Computed values

* BaSrZr2O6 (#107): rigid-ion Morse (force field) (remark: doubtful) compression modulus 181 GPa
* LiAg2Br3 (#65): WC compression modulus 43 GPa
* AgCuNiSn (#31): SevenNet-l3i5 (machine-learned potential) compression modulus 109 GPa
* NiAuCu2In2 (P3m1): DFT-PBEsol compression modulus 137 GPa
* Nb2WMo2 (#139): DFT-PBE compression modulus 231 GPa
* gallium(III) phosphide: DFT (LDA) compression modulus 90 GPa; vs experimental value: bulk modulus = 89.3 GPa
* BaCa2NSb (P4/mmm): SCAN compression modulus 44 GPa
* CdHgSTe (#160): Stillinger-Weber (force field) compression modulus 51 GPa
* Y2ScAlN4 (#8): DFT-PBE compression modulus 111 GPa
* SnPb3Se4 (#221): DFT-PBEsol compression modulus 55 GPa
* zinc-blende SiGe (F-43m): DFT-PBE compression modulus 74 GPa
* ZrAs2S6 (#84): DFT-PBE compression modulus 14 GPa
* InAl2GaSb4 (#25): MACE-MPA-0 (machine-learned potential) compression modulus 48 GPa
* Ti2SiGe (#12): PET-OMAD-S (machine-learned potential) compression modulus 122 GPa
* Ti2GaAl (#47): DFT-PBEsol compression modulus 126 GPa
* cubic BTO (#221): DFT-r2SCAN compression modulus 182 GPa; vs experimental value: bulk modulus = 200 GPa (cubic perovskite)
* In4Ga2AsP2Sb3 (#1): PET-MAD-S 1.6 (machine-learned potential) compression modulus 53 GPa
* CsAuO (#139): r²SCAN+rVV10 compression modulus 30 GPa
* Ca2TiRuO6 (#123): SevenNet-l3i5 (machine-learned potential) compression modulus 177 GPa
* TaPO (P21/c): DFT-PBE compression modulus 150 GPa
* NiPtPdAu (#8): MACE-MPA-0 (machine-learned potential) compression modulus 166 GPa
* InGa3SbP3 (#160): DFT (LDA) compression modulus 74 GPa
* Mg6SiSn2 (#71): DFT-PBEsol compression modulus 47 GPa
* SnGe2Si9 (#8): PET-OMAD-S (machine-learned potential) compression modulus 78 GPa